Simulation summary

Q: What does HISS give for the (110) face of La₅Ag₄Al in P4/mmm, no. 123 (10.6 Å thin film) (remark: doubtful: it includes the strain energy of another functional's geometry)?
A: The surface energy is 0.84 J/m2.